1. Mo_Ti in TiSi2(111) (C54 phase, Si-terminated, site depth 1.0 Å), a < b < c setting: rev-vdW-DF2 (remark: the clean surface is partly reconstructed) Mo height above the topmost atoms of the clean surface -1.10 Å, displacement Δr of Mo from its nominal lattice site 0.13 Å, shortest Mo–Si distance 2.48 Å, net Bader charge of Mo 0.07 e, maximum atomic displacement d_max in the host 0.09 Å
2. Mo in place of one Si atom 0.5 Å below the Si-terminated tetragonal WSi2(112) surface: rev-vdW-DF2 Mo height above the topmost atoms of the clean surface -0.02 Å, displacement Δr of Mo from its nominal lattice site 0.56 Å, shortest Mo–Si distance 2.44 Å, shortest Mo–W distance 2.67 Å, net Bader charge of Mo 0.17 e, maximum atomic displacement d_max in the host 0.38 Å